Calculated properties

D022 VAl$_{3}$ by r2SCAN meta-GGA (remark: without LO-TO splitting) => ω$_{max}$(Γ) 401 cm^-1
Nb10SnPb (space group C2/m), -2.25% uniaxial strain along [100], other dimensions held by PET-OMAD-S (machine-learned potential) (remark: without LO-TO splitting) => ω$_{max}$(Γ) 248 cm^-1